Compound, Symmetry, Functional, Remark, "E_mix (ref. ScTi₃Co₈ and ScTi₃Ni₈, both R3m) [meV atom⁻¹]"
ScTi3Co2Ni6, Cm, SOGGA, doubtful: it includes the strain energy of another functional's geometry, 5.999
Co6 Ni2 Sc1 Ti3, R3m, SOGGA, doubtful: it includes the strain energy of another functional's geometry, 39.13